{"formula": "Si2Cl6* → SiCl2SiCl3* + Cl* on F-precovered, Si-terminated tetragonal MoSi2(112) (12.1 F/nm²)", "case": "slab area 1.24 × 10⁻¹⁴ cm² per cell", "xc": "harmonic transition-state theory on RPBE//rev-vdW-DF2", "remark": "the surface itself rearranges; the layer rearranges into a higher form than its reference, and a lower one may exist; may include a further rebuilding of the surface; may be too fast, as any rise to the separated fragments isn't counted; the reactant is unbound in this method, so this means little", "log10 of the forward rate constant in s⁻¹ at 200 °C": -50.8, "log10 of the forward rate constant in s⁻¹ at 300 °C": -39.9, "log10 of the forward rate constant in s⁻¹ at 400 °C": -32.3}
{"formula": "elementary step Ir(1,5-cyclooctadiene)(cyclopentadienyl)* + O* → Ir(cyclo[CH2CH2CHCHCH2CHCHCH])(cyclopentadienyl)* + OH* over Ir(100)", "case": "cod: 1,5-cyclooctadiene", "xc": "harmonic transition-state theory on RPBE//rev-vdW-DF2", "log10(k_f/s⁻¹) at 200 °C, per site at unit coverages": -0.4, "log10(k_f/s⁻¹) at 300 °C, per site at unit coverages": 1.9, "log10(k_f/s⁻¹) at 400 °C, per site at unit coverages": 3.5}